{"compound": "CuTa2O6", "space_group": "P21/c", "system": "temperature: 300", "method": "Boltzmann equation in the hybrid HSE06", "mean relative phonon linewidth at room temperature (HSE06) [%]": 3.6, "wave-like tunneling fraction of κ_L at room temperature from the Boltzmann transport equation with HSE06 [%]": 15.73}
{"compound": "vanadium tungsten oxide (VWO4)", "space_group": "P-1, #2", "method": "HSE06, on the structure from r²SCAN+U", "optical dielectric constant ε_∞ calculated with HSE06": 6.52}
{"compound": "neodymium zinc germanide (NdZn2Ge2)", "space_group": "I4/mmm, #139", "method": "r²SCAN", "ρ [g/cm³]": 7.26, "decomposition energy (negative if stable) [meV per atom]": 51, "electronic density of states at the Fermi level N(E_F) [per eV per atom]": 0.36}
{"compound": "CoAl3O6", "space_group": "R3", "method": "r²SCAN+U", "magnetic moment [μ_B/atom]": 0.00}
{"compound": "half-Heusler TiNiPb", "system": "temperature: 300, mass of: Pb, mass: 118.7", "method": "Boltzmann equation in r²SCAN, with Pb's mass set to 118.7", "average lattice thermal conductivity at room temperature (BTE, r2SCAN) with the atomic mass of one element changed [W/m-K]": 13.11, "largest principal value of the r2SCAN BTE lattice thermal conductivity tensor at room temperature with the mass of one element artificially altered [W/m-K]": 13.11, "r2SCAN BTE phonon thermal conductivity κ_ph in the direction of poorest heat conduction at room temperature, with one element assigned a different mass [W/m-K]": 13.11, "lattice thermal conductivity anisotropy κ_max/κ_min at room temperature with one element's mass changed (BTE, r2SCAN)": 1.00, "r2SCAN BTE isotope-pure κ_ph at room temperature, averaged over directions, with one element assigned a different mass [W/m-K]": 13.36, "mean fractional linewidth ⟨Γ/ω⟩ at room temperature from the phonon BTE (r2SCAN, one element assigned a different mass) [%]": 0.70}
{"compound": "CaDy2Ta2WN6", "space_group": "C2221, #20", "method": "Boltzmann equation in r²SCAN", "off-diagonal share of the lattice thermal conductivity at room temperature from r2SCAN Boltzmann transport [%]": 0.78, "ratio of maximum to minimum directional lattice thermal conductivity at room temperature from the Boltzmann transport equation with the r2SCAN functional": 1.37, "minimum principal component of κ_ph(300 K) from the BTE at the r²SCAN level [W/m-K]": 21.84, "r2SCAN Boltzmann-equation mean phonon linewidth relative to frequency at room temperature [%]": 0.37, "orientationally averaged κ_lat at room temperature from r2SCAN [W/m-K]": 26.7}
{"compound": "LiCuAl4 intermetallic", "space_group": "P4/mmm, #123", "system": "(1 1 5) surface plane", "method": "r²SCAN", "electron work function [eV]": 4.09}
{"compound": "Ba3Pt intermetallic", "space_group": "P-3m1, #164", "method": "r²SCAN+rVV10", "rigidity modulus [GPa]": 6, "Young's modulus [GPa]": 16}
{"compound": "β-boron oxide", "system": "temperature: 300", "method": "Boltzmann equation in the hybrid HSE06", "direction-averaged lattice thermal conductivity κ_lat at room temperature from the HSE06 phonon BTE [W/m-K]": 120.50, "κ_L along the lowest-κ_L direction (HSE06, 300 K) [W/m-K]": 108.6, "highest-to-lowest directional ratio of lattice thermal conductivity κ_l at room temperature obtained by solving the BTE with HSE06": 1.17, "mean ratio of phonon linewidth to phonon frequency at room temperature from the Boltzmann equation with HSE06 force constants [%]": 0.32, "wave-like tunneling fraction of κ_L at room temperature from the Boltzmann transport equation with HSE06 [%]": 0.29, "lab value": "B2O3 (amorphous): thermal conductivity 0.52 W/(m K) (298 K, hot-wire)"}
{"compound": "Zn3Te2Se", "space_group": "Cc, #9", "method": "perturbation theory (r²SCAN)", "high-frequency dielectric constant ε_∞ used in the AMSET calculation": 7.4}
{"compound": "tungsten technetium germanide (W2Tc5Ge2)", "space_group": "I4mm, #107", "method": "r²SCAN with the coupling to phonons", "r2SCAN Sommerfeld coefficient [mJ/(mol K²)]": 17.03}
{"compound": "(1 0 2)-oriented hafnium tritelluride surface", "space_group": "P21/m, #11", "method": "r²SCAN+rVV10", "remark": "perhaps lowered by a distortion", "surface energy [J m⁻²]": 0.30}
{"compound": "lanthanum bismuth thorium oxide (LaBiThO2)", "space_group": "I4mm, #107", "method": "HSE", "formation energy from the elements [eV/atom]": -2.87}
{"compound": "barium silver aluminum arsenide (BaAgAlAs2)", "space_group": "Cccm, #66", "method": "HSE", "formation energy from the elements [eV/atom]": -0.80}
{"compound": "yttrium scandium telluride (YScTe2)", "space_group": "R-3m, #166", "method": "r²SCAN", "principal plasma energy ratio ħω_p,mid/ħω_p,max": 0.99, "flat-surface solar absorptance [%]": 47, "visible light transmission (VLT) at 10 nm film thickness [%]": 80, "negative of the ratio of the real to the imaginary part of the permittivity at 633 nm": 0.59, "optical reflectance for 633 nm light [%]": 41, "variation of reflectance R with polarisation at 633 nm [points]": 7}
{"compound": "MgSn(BO3)2", "space_group": "R-3", "system": "temperature: 300", "method": "r²SCAN", "lattice thermal conductivity κ_L in the c direction at room temperature from the phonon BTE with the r2SCAN functional [W/m-K]": 12.16}